{"formula": "Co2PdNi2", "sg": "R-3m", "xc": "LDA", "net magnetic moment μ [μ_B/atom]": 1.01}
{"formula": "FeBi", "sg": "Cmcm", "xc": "PBE", "remark": "not the ground state", "net magnetic moment μ [μ_B/atom]": 0.00}
{"formula": "Sc2Co2N3Cl3", "sg": "P-6m2", "xc": "revPBE", "remark": "not the ground state", "net magnetic moment μ [μ_B/atom]": 0.41}
{"formula": "Na2Ni2Zn4O7", "sg": "P42/mnm", "xc": "PBE+U", "net magnetic moment μ [μ_B/atom]": 0.00}